DFT results

AlTaW2 [P42/mmc] was studied in PET-OMAD-S (machine-learned potential), where its B_0 equals 219 GPa.